Cd2SrRbKS4 [No. 8]; SG4; excess enthalpy over a mechanical mixture of C2/m Rb2SrCd2S4 and C2/m K2SrCd2S4 0.739 meV per atom